{"compound": "NbSb5U3", "space_group": "#193", "method": "r²SCAN+rVV10", "electronic density of states at the Fermi level N(EF) [per eV per atom]": 0.60}
{"compound": "AlRuSc", "space_group": "#74", "method": "r²SCAN", "electronic density of states at the Fermi level N(EF) [per eV per atom]": 0.50}
{"compound": "B4LaRh4", "space_group": "#86", "method": "r²SCAN", "electronic density of states at the Fermi level N(EF) [per eV per atom]": 0.28}
{"compound": "MnNiPdPt", "space_group": "Pmmm", "method": "r²SCAN", "electronic density of states at the Fermi level N(EF) [per eV per atom]": 0.56}
{"compound": "AsLa2Pt3", "space_group": "#69", "method": "r²SCAN", "electronic density of states at the Fermi level N(EF) [per eV per atom]": 0.28}
{"compound": "Al5CoCr", "space_group": "#123", "method": "r²SCAN", "electronic density of states at the Fermi level N(EF) [per eV per atom]": 0.34}
{"compound": "Cr7Ti5", "space_group": "#164", "method": "r²SCAN", "electronic density of states at the Fermi level N(EF) [per eV per atom]": 0.76}
{"compound": "Cu4Ge2Si2Y3", "space_group": "#71", "method": "r²SCAN", "electronic density of states at the Fermi level N(EF) [per eV per atom]": 0.18}
{"compound": "Sc2CoZn", "space_group": "Fm-3m", "method": "r²SCAN", "electronic density of states at the Fermi level N(EF) [per eV per atom]": 0.53}
{"compound": "AuBi2Ca", "space_group": "#129", "method": "r²SCAN+rVV10", "electronic density of states at the Fermi level N(EF) [per eV per atom]": 0.44}
{"compound": "UZr3N4", "space_group": "P2/c", "method": "r²SCAN", "electronic density of states at the Fermi level N(EF) [per eV per atom]": 0.51}
{"compound": "Ga4RhSr2Zn3", "space_group": "#115", "method": "r²SCAN", "electronic density of states at the Fermi level N(EF) [per eV per atom]": 0.44}
{"compound": "Au4Ca2Ge3Sn", "space_group": "#115", "method": "r²SCAN", "electronic density of states at the Fermi level N(EF) [per eV per atom]": 0.35}
{"compound": "CaPdZn2Ge", "space_group": "Imm2", "method": "r²SCAN", "electronic density of states at the Fermi level N(EF) [per eV per atom]": 0.47}
{"compound": "GdCu4Tl", "space_group": "F-43m", "method": "r²SCAN", "electronic density of states at the Fermi level N(EF) [per eV per atom]": 0.010}
{"compound": "Co3CuSc4", "space_group": "#123", "method": "r²SCAN", "electronic density of states at the Fermi level N(EF) [per eV per atom]": 0.46}